Calculated properties

We ran LAK with a full core hole on r²SCAN geometries on an O atom (neighbours In at 2.11 Å (which has 6 O), In at 2.14 Å (5 O), In at 2.15 Å (6 O), In at 2.58 Å (7 O)) in amorphous oxide of In and Ga in the atomic ratio 3:1 (no defects, quench #7, broadening = 1 eV, energy calibrated to expt. ZnO peak) (remark: not checked against measurements; a learned potential made the glass) and found that its σ_peak (O K-edge absorption, 1st of 3 peaks) is 0.95 Mb, its oxygen K-edge photoabsorption cross section at peak 2 of 3 is 0.78 Mb and its O K-edge XANES peak cross-section (peak 3 of 3) is 0.34 Mb.
We ran LAK with a full core hole on r²SCAN geometries on an O atom (neighbours Ga at 1.87 Å (which has 4 O), Zn at 1.97 Å (4 O), Zn at 2.00 Å (4 O), Zn at 2.17 Å (4 O)) in amorphous oxide of Ga and Zn in the atomic ratio 1:2 (no defects, quench #1, broadening = 1 eV, energy calibrated to expt. ZnO peak) (remark: not checked against measurements; a learned potential made the glass) and found that its σ_peak (O K-edge absorption, 1st of 3 peaks) is 1.24 Mb, its oxygen K-edge photoabsorption cross section at peak 2 of 3 is 0.64 Mb and its O K-edge XANES peak cross-section (peak 3 of 3) is 0.49 Mb.
When an O atom (neighbours Ga at 1.86 Å (which has 4 O), Ga at 1.94 Å (3 O), Zn at 1.94 Å (4 O); 3.08 Å from the defect) at an O vacancy (charge 0; the missing O was bonded to 1 Ga and 2 Zn; nearest metals Ga at 1.4 Å, Zn at 1.6 Å, Zn at 2.2 Å, Ga at 3.1 Å and Ga at 3.5 Å) in amorphous oxide of Ga and Zn in the atomic ratio 1:1 (broadening = 1 eV, energy calibrated to expt. ZnO peak) is calculated with r²SCAN with a full core hole (remark: not checked against measurements; a learned potential made the glass), the σ_peak (O K-edge absorption, 1st of 2 peaks) is 1.03 Mb and the oxygen K-edge photoabsorption cross section at peak 2 of 2 is 0.90 Mb.
When an O atom (of a hydroxyl; neighbours Zn at 1.96 Å (which has 4 O), Zn at 1.99 Å (4 O), In at 2.18 Å (4 O); H at 1.008 Å; 1.01 Å from the defect) at interstitial H (charge +1; as a hydroxyl; nearest metals Zn at 2.4 Å, Zn at 2.4 Å, In at 2.6 Å, Ga at 2.7 Å and In at 2.9 Å) in a-InGaZnO (In:Ga:Zn = 5:1:6) (broadening = 1 eV, energy calibrated to expt. ZnO peak) is calculated with r²SCAN with half a core hole (remark: not checked against measurements; a learned potential made the glass), the σ_peak (O K-edge absorption, 1st of 2 peaks) is 1.11 Mb and the oxygen K-edge photoabsorption cross section at peak 2 of 2 is 1.41 Mb.
When an O atom (of a hydroxyl; neighbours Ga at 1.87 Å (which has 4 O), In at 2.16 Å (5 O); H at 1.006 Å; 1.01 Å from the defect) at interstitial H (charge +1; as a hydroxyl; nearest metals Ga at 2.5 Å, Zn at 2.6 Å, Ga at 2.7 Å, In at 2.7 Å and In at 2.8 Å) in a-InGaZnO (In:Ga:Zn = 1:1:2) (broadening = 1 eV, energy calibrated to expt. ZnO peak) is calculated with r²SCAN with a full core hole (remark: not checked against measurements; a learned potential made the glass; includes a lasting rearrangement of the glass), the σ_peak (O K-edge absorption, 1st of 2 peaks) is 0.78 Mb and the oxygen K-edge photoabsorption cross section at peak 2 of 2 is 1.64 Mb.
We ran LAK with a full core hole on r²SCAN geometries on an O atom (neighbours Ga at 1.82 Å (which has 4 O), Ga at 1.88 Å (4 O), In at 2.12 Å (5 O)) in amorphous In-Ga oxide (In:Ga = 1:2) (defect-free, quenched sample 1, 1 eV broadening, energy scale calibrated to ZnO's measured peak) (remark: not checked against measurements; a learned potential made the glass) and found that its σ_peak (O K-edge absorption, 1st of 3 peaks) is 1.08 Mb, its oxygen K-edge photoabsorption cross section at peak 2 of 3 is 0.89 Mb and its O K-edge XANES peak cross-section (peak 3 of 3) is 0.89 Mb.
We ran r²SCAN with a full core hole on an O atom (of a hydroxyl; neighbours In at 2.17 Å (which has 6 O), In at 2.17 Å (6 O); H at 0.973 Å; 0.97 Å from the defect) at interstitial H (charge +1; as a hydroxyl; nearest metals In at 2.4 Å, In at 2.6 Å, Ga at 2.9 Å, Ga at 3.0 Å and Zn at 3.2 Å) in underdense amorphous InGaZnO4 of density 5.24 g/cm³ (broadening = 1 eV, energy calibrated to expt. ZnO peak) (remark: not checked against measurements; a learned potential made the glass) and found that its σ_peak (O K-edge absorption, 1st of 2 peaks) is 1.62 Mb and its oxygen K-edge photoabsorption cross section at peak 2 of 2 is 0.77 Mb.
We ran LAK with a full core hole on r²SCAN geometries on an O atom (neighbours Ga at 1.85 Å (which has 4 O), Ga at 1.85 Å (4 O), In at 2.31 Å (5 O); 2.44 Å from the defect) at an O vacancy (charge 0; the missing O was bonded to 2 In and 2 Ga; nearest metals In at 1.9 Å, Ga at 2.1 Å, Ga at 2.2 Å, In at 2.4 Å and Zn at 2.9 Å) in amorphous In-Ga-Zn oxide (In:Ga:Zn = 2:1:2) (1 eV broadening, energy scale calibrated to ZnO's measured peak) (remark: not checked against measurements; a learned potential made the glass; it may ionize in a larger cell) and found that its σ_peak (O K-edge absorption, 1st of 3 peaks) is 0.81 Mb, its oxygen K-edge photoabsorption cross section at peak 2 of 3 is 0.46 Mb and its O K-edge XANES peak cross-section (peak 3 of 3) is 0.43 Mb.
We ran r²SCAN with a full core hole on an O atom (neighbours Ga at 1.79 Å (which has 4 O), In at 2.11 Å (5 O), In at 2.12 Å (6 O)) in amorphous oxide of In and Ga in the atomic ratio 1:1 (no defects, quench #5, broadening = 1 eV, energy calibrated to expt. ZnO peak) (remark: not checked against measurements; a learned potential made the glass) and found that its σ_peak (O K-edge absorption, 1st of 3 peaks) is 1.09 Mb, its oxygen K-edge photoabsorption cross section at peak 2 of 3 is 0.71 Mb and its O K-edge XANES peak cross-section (peak 3 of 3) is 0.55 Mb.
We ran LAK with a full core hole on r²SCAN geometries on an O atom (neighbours Ga at 1.87 Å (which has 5 O), Ga at 1.95 Å (6 O), Ga at 2.06 Å (6 O), Ga at 2.09 Å (5 O)) in amorphous In-Ga oxide (In:Ga = 1:5) (defect-free, quenched sample 2, 1 eV broadening, energy scale calibrated to ZnO's measured peak) (remark: not checked against measurements; a learned potential made the glass) and found that its σ_peak (O K-edge absorption, 1st of 3 peaks) is 1.13 Mb, its oxygen K-edge photoabsorption cross section at peak 2 of 3 is 0.89 Mb and its O K-edge XANES peak cross-section (peak 3 of 3) is 0.76 Mb.
We ran r²SCAN with half a core hole on an O atom (neighbours Ga at 1.88 Å (which has 4 O), In at 2.13 Å (6 O), In at 2.26 Å (6 O)) in amorphous In-Ga-Zn oxide (In:Ga:Zn = 3:2:1) (defect-free, quenched sample 5, 1 eV broadening, energy scale calibrated to ZnO's measured peak) (remark: not checked against measurements; a learned potential made the glass) and found that its X-ray absorption cross section at the single peak of the oxygen K edge is 1.20 Mb.
When an O atom (neighbours Ga at 1.87 Å (which has 5 O), Zn at 1.91 Å (4 O), Zn at 1.96 Å (4 O)) in amorphous oxide of Ga and Zn in the atomic ratio 1:5 (no defects, quench #1, broadening = 1 eV, energy calibrated to expt. ZnO peak) is calculated with r²SCAN with a full core hole (remark: not checked against measurements; a learned potential made the glass), the X-ray absorption cross section at the single peak of the oxygen K edge is 1.24 Mb.
We ran r²SCAN with a full core hole on an O atom (neighbours In at 2.05 Å (which has 4 O), In at 2.15 Å (5 O), In at 2.27 Å (5 O); 2.35 Å from the defect) at an O vacancy (charge +2; the missing O was bonded to 2 In and 2 Zn; nearest metals Zn at 2.2 Å, In at 2.5 Å, Zn at 2.6 Å, In at 2.6 Å and Zn at 3.3 Å) in amorphous oxide of In and Zn in the atomic ratio 1:2 (broadening = 1 eV, energy calibrated to expt. ZnO peak) (remark: not checked against measurements; a learned potential made the glass) and found that its σ_peak (O K-edge absorption, 1st of 4 peaks) is 1.02 Mb, its oxygen K-edge photoabsorption cross section at peak 2 of 4 is 0.66 Mb, its O K-edge XANES peak cross-section (peak 3 of 4) is 0.81 Mb and its oxygen K-edge X-ray absorption cross section at peak 4 of 4 is 0.32 Mb.
When an O atom (of a hydroxyl; neighbours Ga at 1.91 Å (which has 5 O), Ga at 1.91 Å (6 O); H at 0.971 Å; 0.97 Å from the defect) at interstitial H (charge +1; as a hydroxyl; nearest metals Ga at 2.3 Å, Ga at 2.4 Å, Ga at 2.7 Å, Ga at 2.9 Å and Ga at 3.1 Å) in amorphous Ga-Zn oxide (Ga:Zn = 5:1) (1 eV broadening, energy scale calibrated to ZnO's measured peak) is calculated with r²SCAN with a full core hole (remark: not checked against measurements; a learned potential made the glass), the σ_peak (O K-edge absorption, 1st of 2 peaks) is 1.75 Mb and the oxygen K-edge photoabsorption cross section at peak 2 of 2 is 1.06 Mb.
We ran r²SCAN with a full core hole on an O atom (of a hydroxyl; neighbours In at 2.16 Å (which has 6 O), In at 2.25 Å (5 O); H at 0.981 Å; 0.98 Å from the defect) at interstitial H (charge +1; as a hydroxyl; nearest metals In at 2.6 Å, In at 2.6 Å, In at 2.6 Å, In at 2.8 Å and In at 3.4 Å) in amorphous oxide of In and Zn in the atomic ratio 5:1 (broadening = 1 eV, energy calibrated to expt. ZnO peak) (remark: not checked against measurements; a learned potential made the glass) and found that its σ_peak (O K-edge absorption, 1st of 3 peaks) is 0.97 Mb, its oxygen K-edge photoabsorption cross section at peak 2 of 3 is 0.97 Mb and its O K-edge XANES peak cross-section (peak 3 of 3) is 0.39 Mb.
We ran r²SCAN with a full core hole on an O atom (neighbours Ga at 1.86 Å (which has 4 O), Zn at 1.99 Å (4 O), Zn at 2.09 Å (4 O), In at 2.18 Å (6 O)) in amorphous In-Ga-Zn oxide (In:Ga:Zn = 2:1:3) (defect-free, quenched sample 7, 1 eV broadening, energy scale calibrated to ZnO's measured peak) (remark: not checked against measurements; a learned potential made the glass) and found that its X-ray absorption cross section at the single peak of the oxygen K edge is 1.38 Mb.